## ordered Si1.5Ge1.5N4 in Cc
PBEsol results
orientationally averaged effective hole mass (harmonic average): 1.477 mₑ

## SrZrO3 in Pnma, -2% uniaxial strain along [010]
PBEsol results
remark: doubtful
orientationally averaged effective hole mass (harmonic average): 2.839 mₑ